Computed values

## Ni2Si (Pnma, No. 62), bound P–vacancy pair, with the vacancy on the Si site,, P next to 9 Ni
r²SCAN results
minimum P-Ni distance: 2.21 Å
d(P–V_Si) with the vacancy at the nearest ideal Si site: 0.09 Å